Compound & Space group & System & Method & Remark & Result \\
\hline
near-interface Si vacancy with added H at Si3N4 on Si(001) & - & in the silicon, 3.8 Å away from interface 1 & r²SCAN & one site in one model; the defect moves or rebonds away from this site; includes a wider rearrangement of the stack; its rebonding leaves an atom further out short of a bond; the passivant doesn't stay bonded at the defect; not checked against measurements & binding energy (positive if bound) relative to a free H atom (Fermi level at mid-gap of Si) 2.60 eV \\
wurtzite ZnO & P63mc & Al on Zn's site next to Na on Zn's site, charge 0, C1 symmetry, local vibrational mode: the 2nd highest of 7, mainly a stretch of O-Al & RPBE at r2SCAN's lattice & its lab check passed, but had no case like this & harmonic wavenumber 693 cm-1 \\
YF3(010) & - & reaction Y* + 3 F* + 2 HCOOH(g) → Y vacancy + YF(HCOO)2(g) + 2 HF(g) at a top Y atom (originally bonded to 8 F), simulation cell with a 1.66 nm² cross-section parallel to the surface & HSE06-D3(BJ)//r2SCAN+rVV10 & r2SCAN+rVV10 missed its lab check on which materials etch & overall reaction energy per atom removed 5.36 eV \\
amorphous In-Ga-Zn oxide (In:Ga:Zn = 3:2:1) & - & O atom (bonded to 2 In and 1 Ga; 3.31 Å from the defect) at an O vacancy holding one H (charge -1; as H on metal; the missing O was bonded to 2 In and 1 Ga; nearest metals Ga at 1.7 Å, In at 1.8 Å, In at 2.2 Å, Ga at 3.1 Å and Ga at 3.4 Å) & HSE06 on r2SCAN geometries & such values missed their lab check; a learned potential made the glass; it may ionize in a larger cell; metals trap two of the electrons, and in HSE06 such forms are almost never as stable as charge +1 & quadrupole coupling C_Q of ¹⁷O 5.83 MHz \\
hydroxylated anatase TiO2(001) with 4.7 terminal OH/nm² & - & reaction OH* + AcOH → OAc* + H2O (surface group's replacement), cell cross-section 1.28 nm² parallel to the surface & r2SCAN+rVV10 & not checked against measurements & adsorption energy before reaction (negative if bound) -0.98 eV; reaction energy (from the separated reactants to the separated products) -0.08 eV; reaction energy (from the separated reactants to the separated products, at the best site found) -0.14 eV; reaction energy (from the separated reactants to the adsorbed products, before desorption) -0.77 eV; desorption energy of the gaseous product 0.69 eV \\
beta-silicon carbide & - & pair made of carbon on the silicon site and a nitrogen atom occupying a carbon lattice site, 3C polytype, charge 0, C3v symmetry & RPBE at r2SCAN's lattice & - & mean distance from C to 3 C neighbours (for the defect's C) 1.562 Å; mean distance from N to 3 Si neighbours (for the defect's N) 1.783 Å \\
polar orthorhombic (Pca21) Hf0.5Zr0.5O2 with Y on 12.5% of the cation sites and Mo on 6.25% of the cation sites & - & stress-free, one quasi-random Hf13Zr13Y4Mo2O64 cell, lowest unconstrained path found for polarization reversal in 32 formula units & PBEsol & not checked against measurements; the saddle is unconfirmed & switching barrier 18.9 meV per formula unit \\
HfO2 (hafnium oxide) & - & lattice O atom given an initial recoil energy, 192-atom baddeleyite supercell (monoclinic, a < b < c, β = 99°) at 0 K, recoiling atom bonded to 3 Hf, launched along [-0.48 0.21 1] 46° away from a bonded-neighbour direction, passing the O atom 2.5 Å ahead at 1.1 Å, one trajectory, recoil energy 88.7 eV & r2SCAN molecular dynamics & the pseudopotentials are a few % off in the closest collision & distance of the struck atom from its site (at 27.49 fs) 5.00 Å; distance of the struck atom from its site (at 41.47 fs) 4.32 Å; distance of the struck atom from its site (at 61.79 fs) 4.18 Å; distance of the struck atom from its site (at 92.92 fs) 4.58 Å; distance of the struck atom from its site (at 138.65 fs) 3.85 Å; distance of the struck atom from its site (at 207.67 fs) 4.06 Å \\